Within r2SCAN+rVV10, a vacuum-separated HfO$_2$ (101) slab containing 6 cation planes and constructed from the tetragonal structure (space group P42/nmc) (indexed on a 3.6 × 3.6 × 5.2 Å cell, 1×2 cell, bare, doped with 2 Y for Hf and 1 O vacancy per 89 Å² cell, dopants in the second cation layer) (remark: this method missed its lab check; the doped film is only metastable; the doped film is only metastable with the dopants in the middle) is found to have an E$_{seg}$(Y) relative to the slab's central layers (negative means segregation is preferred) of -0.583 eV per Y.